First-principles data

harmonic transition-state theory on optB88-vdW//rev-vdW-DF2 gives dissociation of adsorbed CH into C and H adatoms on the Si-terminated Mo3Si(110) surface (remark: the same calculation in rev-vdW-DF2 missed its lab check on barriers) a log10 of the forward rate constant in s⁻¹ (200 °C) of 0.0, a log10 of the forward rate constant in s⁻¹ (300 °C) of 2.3, a log10 of the forward rate constant in s⁻¹ (400 °C) of 3.9 and a log10 of the backward rate constant in s⁻¹ (300 °C, per site at unit coverages) of 11.5. LAK + Boltzmann transport with a constant mean free path gives La3Te4 (I-43d) (r2SCAN structure) (remark: not checked against measurements; without dispersion, so weakly bound layers or chains may lie too far apart) a transverse orbital magnetoresistance Δρ/ρ (averaged over three axes, with field times mean free path at 100 T nm) of 0.60 %, a transverse orbital magnetoresistance Δρ/ρ (averaged over three axes, with field times mean free path at 1000 T nm) of 13 %, a longitudinal orbital magnetoresistance Δρ/ρ (averaged over three axes, with field times mean free path at 100 T nm) of 0.32 % and a longitudinal orbital magnetoresistance Δρ/ρ (averaged over three axes, with field times mean free path at 1000 T nm) of 5.3 %. PBE0-D3(BJ) predicts that the gas-phase reaction SeH(OiPr) → SeH + OiPr has a Se-O distance to the leaving ligand in the reactant of 1.790 Å, a total Wiberg-Mayer bond order to the leaving ligand of 0.89, a relaxed force constant of the bond that breaks of 348 N/m, a Bader charge on the leaving ligand in the reactant of -0.47 e and an electronic dissociation energy to unrelaxed fragments of 238 kJ/mol. DFT-r2SCAN gives t-phase Hf0.5Zr0.5O2 (P42/nmc) with 3.12% Sr (cation-site basis) and 1.56% compensating O vacancies (O-site basis) (fully relaxed, single Zr16Hf15SrO63 SQS) (remark: the same calculation in r2SCAN+rVV10 missed its lab check; the tetragonal cell is distorted, and is tetragonal only on average) an energy relative to the polar Pca21 phase of 34.6 meV per formula unit. a collision-limit estimate on ωB97M(2)//PBE0-D3(BJ) gives the gas-phase reaction InMe2(NEtMe) → InMe(NEtMe) + Me (remark: not checked against measurements) a log10 of an upper bound on the high-pressure rate constant in s⁻¹ (200 °C) of -12.1, a log10 of an upper bound on the high-pressure rate constant in s⁻¹ (300 °C) of -6.8 and a log10 of an upper bound on the high-pressure rate constant in s⁻¹ (400 °C) of -3.1. DFT-HSE06 gives a substitutional vanadium impurity in Si (silicon) (remark: not converged with the cell's size; this method missed its lab check on levels) an emission width at 300 K (electron capture at charge 0) of 0.25 eV. transition-state theory on r²SCAN+rVV10 gives the reaction [C6H6N]* + TiCl4 → Cl* + [C6H6N]TiCl3 at a full inhibitor layer of aniline (bound by aniline → C6H6N* + ½ H2; 4.5 per nm²) on clean TiN(100) (10 Pa gas pressure, 1.78 nm² cell) (remark: not checked against measurements; from a constrained structure, not a true saddle; its electronic state is in doubt; the true top may be higher; with estimated vibrations) a Arrhenius activation energy of the reaction from the adsorbed state (250 °C) of 2.30 eV, a log10 of the prefactor of the reaction from the adsorbed state in s⁻¹ (250 °C) of 11.1 and a log10 of the rate constant of the reaction from the adsorbed state in s⁻¹ (250 °C) of -11.1. DFT-HSE06 gives the Σ17 (223)[1-10] symmetric tilt grain boundary in diamond-cubic Ge (remark: not checked against measurements; a lower structure may exist; may not be converged; may depend on the cell's size) a work of separation of 1.93 J/m². r²SCAN+rVV10 predicts that the reaction MgBr* + F* + SiBr4(g) → MgBr2* + SiFBr3(g) at a top Mg atom (originally bonded to 5 F) on MgF2 (110) surface (1.58 nm² slab cell) (remark: not checked against measurements; a state may be metastable) has a reaction energy of the ligand's uptake of -0.23 eV. HSE06 ΔSCF on r²SCAN+rVV10 geometries predicts that a Si atom (in ClH2Si; bonded to 2 H and Cl, and to O of the surface) of reacted SiH2Cl2 (split into ClH2Si (on O and Zr) and Cl (on Zr)) on clean m-ZrO2(-111) (areal coverage of 0.75 per square nanometer) (remark: not checked against measurements; other products may be lower) has a core-level Si 2p3/2 binding-energy shift (relative to Si bonded to 2 H and 2 Cl in gaseous SiH2Cl2) of -1.53 eV. LAK on r²SCAN geometries gives an O atom (bonded to 2 In and 1 Ga; 3.03 Å from the defect) at interstitial H (charge -1; as H on metal; nearest metals In at 1.7 Å, Ga at 2.4 Å, In at 2.6 Å, In at 3.1 Å and In at 3.2 Å) in InGaZnO4 (amorphous) (remark: such values missed their lab check; a learned potential made the glass; usually not the lowest form at this charge) a quadrupole coupling C_Q of ¹⁷O of 3.02 MHz. PBEsol + Kubo-Greenwood gives randomly placed Si vacancies in tetragonal MoSi2 (molybdenum disilicide) (I4/mmm, tetragonal) (9% of Si sites, equivalent to 5.8 per 100 total lattice sites, no thermal vibrations, isotropic average) (remark: not checked against measurements; the host has few or slow carriers, so it may be off severalfold) a residual resistivity of 186 μΩ cm and a residual resistivity per defect concentration of 32 μΩ cm per % of sites.